We ran LDA on SnBiSbTe4 (R3m) and found that its volume is 31.9 A^3/atom.